First-principles data

DFT-LDA run on hexagonal SnTe2Zn (P-6m2) (remark: doubtful: it includes the strain energy of another functional's geometry) finished: formation energy = -0.04 eV per atom